DFT results

We ran DFT (PBE) on Sm2Fe12P7 (samarium iron phosphide) (space group P-6) and found that its energy of formation is -0.70 eV per atom.

We ran DFT (r2SCAN) on TaW3S8 (tantalum tungsten sulfide) (space group Pmm2) (remark: doubtful: it includes the strain energy of another functional's geometry) and found that its energy of formation is -0.96 eV per atom.

We ran PBE+D3(BJ) on SnGe2Si3N8 (space group C2) and found that its mean electron mass is 0.33 electron masses.

When Li2SrSnS4 (lithium strontium tin sulfide) (space group I-42m) is calculated with DFT (r2SCAN), the static permittivity is 9.9.

We ran PET-OMat-S (machine-learned potential) on intermetallic AuAg3 (space group Pmmn) (-1.2% strain applied along the [010] axis) and found that its energy relative to the unstrained cell is 0.775 meV/atom and its uniaxial stress, positive in tension is -1.162 GPa.

We ran DFT (PBEsol) on InGaAl6N8 (indium gallium aluminum nitride) (space group Pm) and found that its mean electron mass is 0.27 electron masses.

When NbTa2ReTe8 (niobium tantalum rhenium telluride) (space group P3m1) is calculated with rev-vdW-DF2, the energy of formation is -0.22 eV per atom.

When BaSc2ZrO6 (barium scandium zirconium oxide) (space group P4/mmm) is calculated with r2SCAN+rVV10, the calculated band gap is 1.65 eV.

We ran DFT (PBE) on YAuAs2 (space group P4/nmm) and found that its density is 8.790 g/cm³, its mean distance to the nearest neighbour is 2.860 Å, its lattice constant a is 4.042 Å, its lattice constant c is 10.08 Å and its mean distance from the Au site to its 8 nearest neighbours is 2.836 Å.

When LiCaHfNbO6 (space group F-43m) is calculated with DFT (LDA) (remark: doubtful), the hole mass (harmonic mean over directions) is 1.422 m_e.

When Sc3InN4 (space group P-43m) is calculated with revPBE, the calculated band gap is 2.24 eV.

We ran PBE+U on GdOs2As2 (space group P4/nmm) and found that its net moment is 0.00 μB per atom.

When CuSe (copper selenide) (space group Fm-3m) is calculated with PET-MAD-S 1.6 (machine-learned potential) (remark: doubtful: it includes the strain energy of another functional's geometry), the energy relative to the P63/mmc structure is 91.87 meV/atom.

When Hf2Ti2C3N (space group R3m) (at 3 GPa) is calculated with TPSS, the calculated band gap is 0.00 eV.

We ran Stillinger-Weber (force field) on CdHgZnTe3 (cadmium mercury zinc telluride) (space group P3m1) and found that its bulk modulus is 47 GPa.

When In2GaAlAs4 (space group Pm) is calculated with PET-OMAD-S (machine-learned potential), the volume is 25.4 Å³ per atom.